Computed values

Crystal, System, Method, Remark, Result
Pmc2₁ MgZnO2 with an Al-for-Zn substitution level of 3.12% (6.6×10²⁰ cm⁻³), "ordered alloy, neutral dopants in a periodic supercell, undoped r2SCAN lattice parameters, without SOC", LAK on r2SCAN geometries, the same calculation in HSE06 missed its lab check, Fermi energy EF above the valence-band maximum (VBM) 3.570 eV; blue shift of the absorption edge 0.721 eV; electron Drude effective mass 0.442 m_0; ωp (unscreened) 1.44 eV
F-43m AlP containing 7.6×10²⁰ cm⁻³ of Se_P defects (3.12% of P sites), "periodic charge-neutral doping, pristine r2SCAN lattice constants, SOC not included", TASK on r2SCAN geometries, the same calculation in HSE06 missed its lab check, Fermi energy EF above the valence-band maximum (VBM) 2.822 eV; electron Drude effective mass 0.396 m_0; ωp (unscreened) 1.63 eV
"tin-doped Ga2O3 in the α (R-3c) phase (Sn on 6.25% of Ga sites, 2.6×10²¹ Sn atoms per cm³)", "periodic charge-neutral doping, pristine r2SCAN lattice constants, SOC not included", TASK on r2SCAN geometries, the same calculation in HSE06 missed its lab check, Fermi energy EF above the valence-band maximum (VBM) 5.936 eV; electron Drude effective mass 0.565 m_0; ωp (unscreened) 2.51 eV
GaAlAs2 in the P-4m2 structure with 12.5% Si occupancy of the Ga sublattice (1.4×10²¹ cm⁻³), "ordered alloy, neutral dopants in a periodic supercell, undoped r2SCAN lattice parameters, without SOC", HSE06 on r2SCAN geometries, this method missed its lab check; the sampled k-points may miss some valleys, Fermi energy EF above the valence-band maximum (VBM) 2.191 eV; blue shift of the absorption edge 0.338 eV; electron Drude effective mass 0.354 m_0; ωp (unscreened) 2.31 eV
F-43m BAs containing 5.7×10²⁰ cm⁻³ of Te_As defects (1.56% of As sites), "periodic charge-neutral doping, pristine r2SCAN lattice constants, SOC not included", HSE06 on r2SCAN geometries, this method missed its lab check, Fermi energy EF above the valence-band maximum (VBM) 1.976 eV; electron Drude effective mass 0.326 m_0; ωp (unscreened) 1.55 eV
BP (F-43m) with Te on 3.12% of the P sites (1.3×10²¹ cm⁻³), "periodic array of neutral dopants, at the undoped r2SCAN lattice, no spin-orbit coupling", LAK on r2SCAN geometries, the same calculation in HSE06 missed its lab check, Fermi energy EF above the valence-band maximum (VBM) 1.997 eV; electron Drude effective mass 0.419 m_0; ωp (unscreened) 2.10 eV
cubic SrTiO3 (Pm-3m) with H on 4.17% of the O sites (2.1×10²¹ cm⁻³), "periodic array of neutral dopants, at the undoped r2SCAN lattice, no spin-orbit coupling", TASK on r2SCAN geometries, the same calculation in HSE06 missed its lab check, Fermi energy EF above the valence-band maximum (VBM) 3.181 eV; electron Drude effective mass 1.01 m_0; ωp (unscreened) 1.69 eV
"S-substituted BP (F-43m, P-site dopant fraction 6.25%, dopant concentration 2.7×10²¹ cm⁻³)", "periodic charge-neutral doping, pristine r2SCAN lattice constants, SOC not included", r2SCAN, the same calculation in HSE06 missed its lab check, Fermi energy EF above the valence-band maximum (VBM) 1.869 eV; electron Drude effective mass 0.455 m_0; ωp (unscreened) 2.85 eV
3C polytype of SiC (F-43m) with selenium substituting for 6.25% of the carbon at a dopant density of 3.0×10²¹ cm⁻³, "periodic charge-neutral doping, pristine r2SCAN lattice constants, SOC not included", r2SCAN, the same calculation in HSE06 missed its lab check; the Fermi level is uncertain, Fermi energy EF above the valence-band maximum (VBM) 2.679 eV
Pmc2₁ MgZnO2 with an In-for-Zn substitution level of 3.12% (6.6×10²⁰ cm⁻³), "ordered alloy, neutral dopants in a periodic supercell, undoped r2SCAN lattice parameters, without SOC", LAK on r2SCAN geometries, the same calculation in HSE06 missed its lab check, Fermi energy EF above the valence-band maximum (VBM) 3.418 eV; blue shift of the absorption edge 0.570 eV; electron Drude effective mass 0.458 m_0; ωp (unscreened) 1.41 eV
"I-substituted ZnTe (F-43m, Te-site dopant fraction 6.25%, dopant concentration 1.1×10²¹ cm⁻³)", "periodically arranged neutral impurities, cell dimensions from r2SCAN+rVV10 for the undoped crystal, no spin-orbit interaction", HSE06 on r2SCAN geometries, this method missed its lab check; the sampled k-points may miss some valleys, Fermi energy EF above the valence-band maximum (VBM) 3.026 eV; blue shift of the absorption edge 0.827 eV; electron Drude effective mass 0.284 m_0; ωp (unscreened) 2.32 eV
"tantalum-doped Ga2O3 in the α (R-3c) phase (Ta on 6.25% of Ga sites, 2.6×10²¹ Ta atoms per cm³)", "periodic charge-neutral doping, pristine r2SCAN lattice constants, SOC not included", TASK on r2SCAN geometries, "the same calculation in HSE06 missed its lab check; the band is ill-defined, so it's taken as rigid; dopant states pin the Fermi level, so the carrier count is an estimate", Fermi energy EF above the valence-band maximum (VBM) 5.304 eV
"wurtzite CdSe, space group P6₃mc (No. 186), doped with I at 2.78% of the Se sites (4.9×10^20 cm^-3)", "periodically arranged neutral impurities, cell dimensions from r2SCAN+rVV10 for the undoped crystal, no spin-orbit interaction", TASK on r2SCAN geometries, the same calculation in HSE06 missed its lab check, Fermi energy EF above the valence-band maximum (VBM) 3.014 eV; blue shift of the absorption edge 1.077 eV; electron Drude effective mass 0.342 m_0; ωp (unscreened) 1.40 eV
"In2O3:I (Ia-3, 4.17% of O sites, [I] = 1.9×10²¹ cm⁻³)", "periodic charge-neutral doping, pristine r2SCAN lattice constants, SOC not included", HSE06 on r2SCAN geometries, this method missed its lab check, Fermi energy EF above the valence-band maximum (VBM) 4.291 eV; blue shift of the absorption edge 1.730 eV; electron Drude effective mass 0.438 m_0; ωp (unscreened) 2.45 eV
"Si-substituted BAs (F-43m, B-site dopant fraction 6.25%, dopant concentration 2.3×10²¹ cm⁻³)", "periodic charge-neutral doping, pristine r2SCAN lattice constants, SOC not included", TASK on r2SCAN geometries, the same calculation in HSE06 missed its lab check; the Fermi level is uncertain, Fermi energy EF above the valence-band maximum (VBM) 1.912 eV
InN (P63mc) with Te on 6.25% of the N sites (2.0×10²¹ cm⁻³), "periodic array of neutral dopants, at the undoped r2SCAN lattice, no spin-orbit coupling", TASK on r2SCAN geometries, the same calculation in HSE06 missed its lab check, Fermi energy EF above the valence-band maximum (VBM) 2.229 eV; blue shift of the absorption edge 1.917 eV; electron Drude effective mass 0.544 m_0; ωp (unscreened) 2.25 eV
In2O3 in the Ia-3 structure with 1.04% substitution of O by I (4.8×10²⁰ cm⁻³), "periodic charge-neutral doping, pristine r2SCAN lattice constants, SOC not included", r2SCAN, the same calculation in HSE06 missed its lab check, Fermi energy EF above the valence-band maximum (VBM) 2.514 eV; blue shift of the absorption edge 0.876 eV; electron Drude effective mass 0.331 m_0; ωp (unscreened) 1.41 eV
"cubic ZnS:Al (F-43m) with Al_Zn on 1.56% of Zn sites, 4.0×10²⁰ cm⁻³", "periodic charge-neutral doping, pristine r2SCAN lattice constants, SOC not included", TASK on r2SCAN geometries, the same calculation in HSE06 missed its lab check, Fermi energy EF above the valence-band maximum (VBM) 4.427 eV; blue shift of the absorption edge 0.670 eV; electron Drude effective mass 0.400 m_0; ωp (unscreened) 1.17 eV
"hexagonal wurtzite-phase CdSe, space group P6₃mc (No. 186), with I on 6.25% of the Se sites (1.1×10^21 cm^-3)", "periodically arranged neutral impurities, cell dimensions from r2SCAN+rVV10 for the undoped crystal, no spin-orbit interaction", r2SCAN, the same calculation in HSE06 missed its lab check, Fermi energy EF above the valence-band maximum (VBM) 2.581 eV; blue shift of the absorption edge 1.519 eV; electron Drude effective mass 0.475 m_0; ωp (unscreened) 1.79 eV
"silicon-doped c-BN (F-43m) (Si on 1.56% of B sites, 1.3×10²¹ Si atoms per cm³)", "periodic charge-neutral doping, pristine r2SCAN lattice constants, SOC not included", HSE06 on r2SCAN geometries, this method missed its lab check, Fermi energy EF above the valence-band maximum (VBM) 6.101 eV; electron Drude effective mass 0.404 m_0; ωp (unscreened) 2.13 eV
"Bi-doped Si3Ge (P-4m2, 3.12% of Ge sites substituted, 3.8×10²⁰ cm⁻³)", "ordered alloy, neutral dopants in a periodic supercell, undoped r2SCAN lattice parameters, without SOC", HSE06 on r2SCAN geometries, this method missed its lab check; the Fermi level is uncertain; the sampled k-points may miss some valleys, Fermi energy EF above the valence-band maximum (VBM) 1.096 eV
3C polytype of SiC (F-43m) with sulfur substituting for 3.12% of the carbon at a dopant density of 1.5×10²¹ cm⁻³, "periodic charge-neutral doping, pristine r2SCAN lattice constants, SOC not included", TASK on r2SCAN geometries, the same calculation in HSE06 missed its lab check; the Fermi level is uncertain, Fermi energy EF above the valence-band maximum (VBM) 2.726 eV
Ta-doped Zn2SnO4 (P4122) with 6.25% of the Sn sites substituted (7.7×10²⁰ cm⁻³), "periodic charge-neutral doping, pristine r2SCAN lattice constants, SOC not included", TASK on r2SCAN geometries, the same calculation in HSE06 missed its lab check, Fermi energy EF above the valence-band maximum (VBM) 3.808 eV; blue shift of the absorption edge 0.907 eV; electron Drude effective mass 0.426 m_0; ωp (unscreened) 1.58 eV